Calculated properties

At the RPBE//rev-vdW-DF2 level, cyclo[CH2CH2CH2CH2CH2CH2]* → cyclo[CH2CH2CH2CH2CH2CH]* + H* on Si-terminated C54-TiSi2(111) shows an E_a,app (from the gas-phase reactant) of 1.96 eV.
According to r²SCAN+rVV10, t-phase (P42/nmc) HfO2 with Sn dopants on 6.25% of cation sites and non-charge-compensating vacancies on 3.12% of O sites (fully relaxed, single Hf30Sn2O62 SQS) (remark: not checked against measurements) has a computed E_gap (counting any defect levels) of 3.29 eV.
At the r²SCAN-D4//ωB97X-D3(BJ) level, gas-phase ligand exchange between TiBr4 and AlH(CH3)2 to form TiHBr3 and Al(CH3)2Br (remark: not checked against measurements) shows an enthalpy of reaction at 298 K of 14.1 kJ/mol.
According to PBEsol on r²SCAN geometries, the model's 47 O atoms bonded to four Hf in the monoclinic HfO2(010) in a stack of monoclinic HfO2(010) between Pt(111) electrodes (remark: atoms' shifts narrowly missed their lab check; one small model of the interface; the shift's zero is unsure by a few tenths of an eV) has a mean O 1s core-electron binding energy (CEBE) shift in the initial-state picture, relative to the mean CEBE 3–5.5 Å from the metal in monoclinic HfO2(010) of 0.23 eV, an O 1s ΔBE (initial state, minimum, ref. mean BE in m-HfO2(010) at 3–5.5 Å from the metal) of 0.02 eV and an initial-state shift of the oxygen 1s binding energy (highest value, relative to the mean in monoclinic HfO2(010) at 3–5.5 Å from the metal) of 0.45 eV.
At the HSE06//r²SCAN+rVV10 level, the reaction OH(surface) + 1/2 Cl2(g) → Cl(surface) + 1/2 O2(g) + 1/2 H2(g) on α-quartz SiO2(0001) with a geminal silanol density of 9.7 nm⁻², after 3.5 nm⁻² of surface OH was swapped for Cl (1.44 nm² supercell) (remark: not checked against measurements) shows a mean reaction energy between zero coverage and this coverage of 2.12 eV.
According to harmonic transition-state theory on optB88-vdW//rev-vdW-DF2, the reaction C2H5* → C2H4* + H* on Al-terminated θ-CuAl2(001) precovered with 4.1 C2H5 per nm² (supercell area of 1.46 nm²) (remark: the same calculation in rev-vdW-DF2 missed its lab check on clean surfaces' barriers; the surface itself rearranges) has a log10 of the forward rate constant in s⁻¹ at 200 °C of -0.4, a log10 of the forward rate constant in s⁻¹ at 300 °C of 2.0, a log10 of the forward rate constant in s⁻¹ at 400 °C of 3.6 and a log10 of the reverse rate coefficient in s⁻¹ per surface site at 300 °C, for unit coverages of the reacting species of 3.0.
According to PBE0-D3(BJ), the gas-phase reaction TiCl3(NHtBu) → TiCl3 + NHtBu has a length of the Ti-N bond to the dissociating ligand before dissociation of 1.828 Å, a total Wiberg-Mayer bond index to the leaving ligand of 1.23, a relaxed force constant of the cleaved bond, before cleavage of 382 N/m, a Σq_Bader over the atoms of the leaving ligand, reactant state of -0.34 e and a vertical electronic dissociation energy (unrelaxed fragments) of 351 kJ/mol.
At the PBEsol at r²SCAN's lattice level, the Cl_O–Y_Zr center in monoclinic ZrO2 (q = +4, 3-coordinate O site, point group C1) (remark: the structure may be metastable in r2SCAN; may depend on the cell's size and k-points) shows a mean Cl–O distance (defect Cl to 2 O neighbours) of 1.881 Å.
At the RPBE//rev-vdW-DF2 level, the surface step CCHCH2CCCH2CH2CHO* + O* → CCHCH2CCCH2CH2CO* + OH* on the (0001) face of ruthenium (remark: a lower path, on which other bonds change too, may exist) shows a barrier height from the separately adsorbed reactants of 1.56 eV.
According to optB88-vdW//rev-vdW-DF2, CCHCCHO* → CCHO* + CHC* on Mo(321) (remark: not checked against measurements) has a surface reaction energy ΔE, each adsorbate in its own cell of -0.60 eV.
At the ωB97M-V//ωB97X-D3(BJ) level, the gas-phase dissociative electron attachment e⁻ + Zn(OSiMe3) → Zn + OSiMe3⁻ (remark: not checked against measurements) shows a thermodynamic threshold energy at 0 K of -0.96 eV.
At the HSE06 + Boltzmann transport with a constant mean free path level, Ta6Zn7 (R-3m) (r2SCAN structure) (remark: not checked against measurements) shows a three-axis average of the transverse orbital MR at a field-mean free path product of 100 T nm of 4.3 %, a three-axis average of the transverse orbital MR at a field-mean free path product of 1000 T nm of 100 %, a relative resistivity change from orbital motion in a longitudinal magnetic field, averaged over three axes at Bℓ = 100 T nm of 2.0 % and a relative resistivity change from orbital motion in a longitudinal magnetic field, averaged over three axes at Bℓ = 1000 T nm of 31 %.